Computed values

r2SCAN run on LaMnOsO₆ in P312, trigonal finished: E_form = -2.2 eV/atom
r2SCAN run on Sr4CaPtTl2 in Fmmm finished: E_form = -0.6 eV/atom